| crystal | space group | system | theory | remark | result |
|---|---|---|---|---|---|
| polar orthorhombic (Pca21) HfO2 with Al on 3.12% of the cation sites and H on 1.56% of the anion sites | - | zero stress, single Hf31AlO63H SQS, single domain, axis 1 ∥ long axis, axis 3 ∥ P (fluorite reference) | hybrid DFT (HSE06) | not checked against measurements | piezoelectric constant e33 -1.46 C/m²; piezoelectric constant e31 -2.00 C/m²; piezoelectric constant e32 -1.46 C/m²; piezoelectric constant e15 -0.38 C/m²; piezoelectric constant e24 0.53 C/m² |
| Al(N(CH3)2)3 adsorbed on Al/Sc-terminated Al3Sc(111) precovered with 2.0 (MeCp) per nm² | - | 2.03 nm² of surface per periodic cell | RPBE//rev-vdW-DF2 | the same calculation in rev-vdW-DF2 missed its lab check on clean surfaces; the surface itself rearranges | adsorption energy (negative if bound) 1.02 eV; change in adsorption energy from the clean surface (positive if weaker) 1.34 eV |
| GaAs | - | substitutional Mg impurity at the Ga site next to an As vacancy, in the q = 0 charge state | DFT (r2SCAN) | - | Bader charge of Ga (one atom 2.5 Å from the defect's centre) 0.12 e; Bader charge of Ga (mean over 2 atoms 3.1 Å from the defect's centre) 0.52 e; Bader charge of As (mean over 3 atoms 3.2 Å from the defect's centre) -0.90 e; Bader charge of As (mean over 2 atoms 4.0 Å from the defect's centre) -0.66 e; Bader charge of As (mean over 2 atoms 4.1 Å from the defect's centre) -0.66 e; Bader charge of Ga (mean over 2 atoms 4.2 Å from the defect's centre) 0.66 e |
| baddeleyite-type HfO2 | - | substitutional As impurity at the O site, net defect charge -1, arsenic shifted from the triply coordinated oxygen position on relaxation | HSE06 (partly with r2SCAN force constants) + T-matrix | not checked against measurements; the defect's scattering is probably a little low; a charged defect's resonance can depend on the cell's size; the host's anharmonic force constants fit less well than usual | lowest resonant phonon-scattering frequency (sharp or broad, from the scattering phase shifts) 2.2 THz |
| wurtzite AlN | P63mc | Sc on Al's site next to Zr on Al's site, in its lowest form at each charge | hybrid DFT (HSE06) | not checked against measurements | lowest principal value of the elastic dipole (positive if it expands the crystal) (charge +1, Fermi level at the valence band top) 18.3 eV; middle principal value of the elastic dipole (positive if it expands the crystal) (charge +1, Fermi level at the valence band top) 20.7 eV; highest principal value of the elastic dipole (positive if it expands the crystal) (charge +1, Fermi level at the valence band top) 21.5 eV |
| bond scission in Ta(CH3OH)(CH3O)3(NH)* to give Ta(CH3O)3(NH)* and CH3OH* on the N-terminated ε-TaN(10-11) slab | - | - | rev-vdW-DF2 | this method missed its lab check | activation barrier from the adsorbed reactant 0.29 eV |
| reaction 3/2 [Al(N(CH3)2)3]2(g) + 2 Ni(CO)4(g) → Ni2Al3(s) + 9 CH3NCH2(g) + 8 CO(g) + 9/2 H2(g) | - | - | r2SCAN+rVV10//rev-vdW-DF2 | this method missed its lab check, putting depositions too far uphill | electronic reaction energy 20.20 eV; reaction free energy with each gas at 1 bar (200 °C) 5.28 eV; reaction free energy with each gas at 1 bar (300 °C) 2.61 eV; reaction free energy with each gas at 1 bar (400 °C) -0.06 eV |
| single niobium atom on the (111) face of gold | - | - | transition-state theory on r2SCAN+rVV10 | this method missed its lab check on barriers; the adatom is metastable, as it's lower once it enters or rearranges the surface; the prefactor is assumed, and may be tenfold off | rate per path of exchange with a surface atom (25 °C) 1.8e+08 s⁻¹; rate per path of exchange with a surface atom (100 °C) 1.3e+09 s⁻¹; rate per path of exchange with a surface atom (250 °C) 1.3e+10 s⁻¹; rate per path of exchange with a surface atom (400 °C) 4.4e+10 s⁻¹ |
| bare monoclinic ZrO2(-111) | - | surface O atom (bonded to 2 Zr, and to Ta of the adsorbate; 0.1 Å above the adsorbate-free surface's top heavy atom) beside intact adsorbed Ta(NMe2)5, coverage 0.75 per nm² | r2SCAN on r2SCAN+rVV10 geometries | partly dissociated, with a bond stretched by over 18% | Bader charge of O (ground state) -1.28 e; Bader charge of O (with the core hole, counting its charge) -0.80 e |
| bare (111)-oriented rhodium surface | - | C atom (bonded to O and Co, and to Rh of the surface; one of 4 alike) of intact adsorbed dicobalt hexacarbonyl tert-butylacetylene, θ = 1.01 nm⁻² | r2SCAN on r2SCAN+rVV10 geometries | partly dissociated, with a bond stretched by over 18%; at best metastable, as a reacted form is lower | Bader charge of C (ground state) 0.84 e; Bader charge of C (with the core hole, counting its charge) 0.17 e; adsorbate's gain of Bader electrons with the core hole (which overstates the charge transfer) 1.03; range of the initial-state C 1s shifts over the like atoms (highest less lowest) 0.19 eV |
| orthorhombic Ta3N5 | - | Pd interstitial, μ_i = μ_i(pure element) for every species | r2SCAN with HSE06 band edges | a lower state may be missing; not checked against measurements | formation energy with Fermi level in mid gap 0.92 eV; most stable charge with Fermi level in mid gap 2 e |
| vacant C site near the interface of Al2O3 on 4H-SiC(0001) | - | in 4H-SiC at a depth of 1.4 Å from its Si-face (0001) interface with Al2O3 (no. 1), 4 Si in the site's first shell | hybrid DFT (HSE06) | one site in one model; a metastable level; the defect moves or rebonds away from this site; this method missed its lab check | vertical level above valence band of 4H-SiC (charge +2 to +1) 2.83 eV; relaxation energy after the vertical transition (charge +2 to +1) 0.71 eV; vertical level above valence band of 4H-SiC (charge +1 to +2) 1.40 eV; relaxation energy after the vertical transition (charge +1 to +2) 0.72 eV; mass-weighted displacement ΔQ between the charge states (+2/+1) 2.3 amu^½ Å |
| amorphous InGaZnO4 surface with OH at an areal density of 6.9 nm⁻² | - | Co atom (in a molecule with no bond to the surface; bonded to 7 C) of intact adsorbed CoCp(CO)2, θ = 0.86 nm⁻² | HSE06 ΔSCF on r2SCAN+rVV10 geometries | its lab check passed, but had no case like this; one small patch, and a learned potential made the glass; the surface is metastable, as it has a lower form; its calibration, in a metal, may not carry over; less sure for a transition metal in a compound | core-level Co 2p3/2 binding energy (from the vacuum level of the adsorbate-free surface, calibrated to one measured line) 786.20 eV |
| homogeneous gas reaction in which RhCl(PF3) oxidatively adds HBr to afford RhHBrCl(PF3) | - | - | ωB97X-D3(BJ) | - | Hirshfeld charge on the Rh in the first reactant 0.35 e; Br-H distance (reacting bond in the second reactant) 1.42 Å; Br-H Mayer bond order (reacting bond in the second reactant) 0.99; Hirshfeld charge on the Br in the second reactant -0.10 e |
| molybdenite (MoS2) | P63/mmc | substitutional N impurity at the S site next to a substitutional W impurity at the Mo site, 2H polytype, at the measured lattice, charge -1, atom: W with 1 N at 2.01 Å and 5 S at 2.41 to 2.42 Å, part of the defect | PBEsol ΔSCF on r2SCAN geometries | such values missed their lab check, which had only other elements | core-level W 4f binding-energy shift (relative to W on Mo's site at charge 0) -0.40 eV |
| reactant complex of the gas-phase ligand exchange PtH(MeCp)(CH3)2 + BH3 → PtH2(MeCp)(CH3) + BH2CH3 | - | singlet spin state | ωB97X-D3(BJ) | - | B-C distance (bond that the reaction forms) 3.15 Å; B-C Mayer bond order (bond that the reaction forms) 0.00 |
| reaction Ti(N(CH3)2)2Cl2* → Ti(CH3NCH2)(N(CH3)2)Cl2* + H* on Si/Ti-terminated C54-TiSi2(131) (axes a < b < c) | - | - | r2SCAN+rVV10//rev-vdW-DF2 | the same calculation in rev-vdW-DF2 missed its lab check; the barrier may be too low, as DFT didn't follow the whole path; it probably has a faster way to split | activation barrier from the adsorbed reactant 1.14 eV; energy of the transition state relative to the gas-phase reactant -2.41 eV |
| splitting of Si(OH)3–CH3 (a cluster mimicking low-k organosilica) at the Si–C bond by F⁻ in water | - | associative pathway, 2 additional explicit waters, etchant concentration 1 mol/L | ωB97M-V/C-PCM//B3LYP-D4 | this method missed its lab check; the change with temperature is unreliable | log10 of the Eyring rate per bond in s⁻¹ (80 °C, 1 mol/L of etchant) -9.3 |
| initially bare Nb(110), after adsorbing 4.3 N per nm² | - | 0.92 nm² cell | r2SCAN+rVV10 | from a provisional projection | mean N-Nb ICOHP (added N bonded to 5 Nb) -3.75 eV; mean N-Nb bond order ICOBI (added N bonded to 5 Nb) 0.55 |
| the aqueous cleavage of the Si-O bond of SiF3-OSiH3 (a cluster model of SiO2) by HF | - | no further explicit waters, etchant at 1 mol/L, associative path | ωB97M-V/SMD//B3LYP-D4 | this method missed its lab check; no saddle was found, so a constrained structure stands in for it | electronic energy of the second transition state relative to the separated reactants (Si-O breaks) -16.7 kJ/mol |
| MgAl2O4 spinel | Fd-3m | Sc on Mg's site | hybrid DFT (HSE06) | - | distance from the Sc atom to its nearest neighbour, O (charge +1) 1.95 Å; displacement of the Sc atom from the lattice site (charge +1) 0.00 Å; distance from the Sc atom to its nearest neighbour, O (charge 0) 2.05 Å; displacement of the Sc atom from the lattice site (charge 0) 0.01 Å |
| hydroxylated wurtzite ZnO(0001) slab carrying 5.6 bridging OH groups per square nanometer | - | band of the bend of OH bonded to Mo and Zn (mixed with the Mo-O stretch of OH bonded to Mo and Zn; the lower in wavenumber of 2 such; one mode per cell) at the reacting site after the step O-H* + MoO2Cl2 → O-MoO2Cl* + HCl, cell covering 1.1 square nanometres | DFT (PBEsol) | such values missed their lab check in r2SCAN+rVV10; the slab has an unscreened polarization field; the product may have lower forms | harmonic wavenumber 508 cm-1 |
| bare (0001) surface of α-Al2O3 | - | reaction AlMe2* → AlMe* + Me* (further dissociation; following AlMe3 → AlMe2* + Me*; the grafted Al is bonded to three O of the surface), cell cross-section 1.37 nm² parallel to the surface | ωB97M-V//r2SCAN+rVV10 | not checked against measurements | activation barrier -0.03 eV; overall barrier (largest rise from any state to a later one) 0.00 eV |
| the reaction Zr(CH3O)(MeCp)(CH3)* → Zr(MeCp)(CH3)* + CH3O* on Al-terminated D023-ZrAl3(110) | - | - | rev-vdW-DF2 | this method puts whole depositions too far uphill | reaction energy (each species adsorbed separately) -0.27 eV |